Calculated properties

* trigonal As1 In3 Sb2 (space group P3m1, No. 156), fixed In₃PSb₂ cell: DFT (PBEsol) lowest optical phonon at the zone centre (negative if imaginary) 27.60 cm⁻¹
* hexagonal Co1 Rh1 Ta1 (space group P6₃/mmc, No. 194): r2SCAN meta-GGA formation energy -0.32 eV/atom
* trigonal Ag1 H6 In1 Ru1 (space group P312, No. 149): MACE-MPA-0 (machine-learned potential) volume 10.2 Å³/atom
* tetragonal ordered Cd₀.₅Zn₀.₅Se (space group P4̄m2, No. 115), -1% (001) biaxial strain: r2SCAN meta-GGA strain normal to the (001) plane 1.279 %
* rhombohedral Ca1 Lu1 S1 Se1 (space group R3m, No. 160): optB88-vdW density of states within about 0.2 eV of the Fermi level 0.343 states/eV per atom, mean Fermi velocity 6.271 10⁵ m/s
* ZrAgIn (space group F-43m): HSEsol (remark: doubtful: the gap is so narrow that the bands may be crossed or inverted) computed smallest direct gap 0.251 eV
* cubic Ca1 O4 Y2 (space group Fd3̄m, No. 227): BEEF-vdW formation energy -3.47 eV/atom
* tetragonal Fe1 Nb5 (space group P4/mmm, No. 123), -0.8% (001) biaxial strain: MEAM (force field) lowest optical phonon at the zone centre (negative if imaginary) 62.92 cm⁻¹
* Na2ScPS4 (space group P2/m): HSE06 hybrid DFT formation energy -1.16 eV/atom
* rhombohedral Ca1 S1 Sc1 Se1 (space group R3m, No. 160): HSE06 hybrid DFT formation energy -2.03 eV/atom
* trigonal Ag1 Al2 Au2 Sr1 (space group P3̄m1, No. 164): AM05 computed band gap 0.00 eV
* SiSnGe2O8 (space group Imm2): PET-MAD-S 1.6 (machine-learned potential) shear modulus (Hill average) 134.9 GPa, Young's modulus (Hill average) 341.1 GPa, Poisson's ratio (Hill average) 0.264, longitudinal speed of sound in a polycrystal 8.344 km/s, transverse speed of sound in a polycrystal 4.726 km/s, elastic Debye temperature 735.6 K
* rhombohedral Mg3 O8 Sb2 (space group R3̄m, No. 166): r²SCANh volume 11.8 Å³/atom
* monoclinic Ge2 Pt1 S4 Se2 (space group Cm, No. 8): DFT-LDA (remark: doubtful: it includes the strain energy of another functional's geometry) formation energy -0.39 eV/atom
* La6Cu3Ni (space group Amm2): r2SCAN meta-GGA density 6.720 g/cm³, mean distance to the nearest neighbour 3.064 Å, lattice constant a 5.143 Å, lattice constant b 5.145 Å, lattice constant c 20.22 Å, mean distance from Cu to its 8 nearest neighbours 3.123 Å
* SnSi3Ge6 (space group Cm), +1.12% shear strain between [010] and [100]: r²SCAN+rVV10 computed smallest direct gap 0.800 eV
* tetragonal Ba2 Ca1 Cu1 Sr1 (space group P4/mmm, No. 123): HISS+SOC computed band gap 0.00 eV
* tetragonal O1 V1 (space group P4/nmm, No. 129): MS-PBEl density of states within about 0.2 eV of the Fermi level 0.622 states/eV per atom, mean Fermi velocity 4.158 10⁵ m/s
* Ca2RhNiZn (space group Imm2): DFT (PBEsol) elastic Debye temperature 311.6 K
* monoclinic Bi1 Hg1 O1 Te1 (space group C2, No. 5): HSE06 hybrid DFT computed band gap 0.49 eV
* tetragonal In1 Ti3 (space group P4/mmm, No. 123): DFT (PBEsol) formation energy -0.12 eV/atom
* tetragonal Ag1 F1 Pb1 Te1 (space group P4/nmm, No. 129): r2SCAN meta-GGA (remark: doubtful) hole mass (harmonic mean over directions) 0.695 m_e
* monoclinic Be1 Hg1 S2 (space group Cm, No. 8): DFT (PBEsol) lowest optical phonon at the zone centre (negative if imaginary) 23.83 cm⁻¹
* rhombohedral In2 N1 Ti2 (space group R3̄m, No. 166): r²SCAN+SOC volume 16.4 Å³/atom
* trigonal Ir2 Mg1 Sn2 (space group P3̄m1, No. 164), -1.5% (112̄0) biaxial strain: PET-OMat-S (machine-learned potential) lowest optical phonon at the zone centre (negative if imaginary) 71.82 cm⁻¹
* monoclinic Al4 O8 Sn1 (space group C2/m, No. 12): MACE-MPA-0 (machine-learned potential) lowest optical phonon at the zone centre (negative if imaginary) 136.2 cm⁻¹
* tetragonal Ga1 Sm2 Zn1 (space group P4/mmm, No. 123): DFT-LDA magnetic moment 2.96 μB/atom
* defect chalcopyrite MnGa₂Se₄, -2.4% (001) biaxial strain: PET-OMat-S (machine-learned potential) lowest optical phonon at the zone centre (negative if imaginary) 67.72 cm⁻¹
* orthorhombic Ga2 S1 Te2 (space group Imm2, No. 44), under 6 GPa: DFT (PBEsol) (remark: doubtful) mean electronic relative permittivity 11.51, long-wavelength refractive index (mean over directions) 3.393
* hexagonal O3 Pt1 Sr1 (space group P6₃22, No. 182): SevenNet-0 (machine-learned potential) volume 16.0 Å³/atom
* rhombohedral Au3 Bi2 K1 Rb2 (space group R3̄m, No. 166), under 3 GPa: HSE12s computed smallest direct gap 1.456 eV
* trigonal F6 Ge1 Li1 Tl1 (space group P312, No. 149): LC-ωPBE computed smallest direct gap 11.72 eV, shear modulus (Hill average) 11.62 GPa, Young's modulus (Hill average) 30.51 GPa, elastic constant C11 46.86 GPa, elastic constant C12 20.03 GPa, elastic constant C13 16.46 GPa